crystal & system & method & remark & ¹⁷O quadrupole coupling constant (C_Q) [MHz] \\
\hline
amorphous In-Ga-Zn-O (In:Ga:Zn = 3:1:1) & O atom (bonded to 2 In and 1 Ga at 1.82 to 2.13 Å), undefected host, quenched structure no. 6 & LAK on r2SCAN geometries & such values missed their lab check; a learned potential made the glass & 5.52 \\